DFT results

trigonal zinc silicon nitride (No. 156) (+1% biaxial strain in the (11-20) plane) was studied in PET-MAD-S 1.6 (machine-learned potential) (remark: without LO-TO splitting), where its ω_max(Γ) equals 1008 cm-1.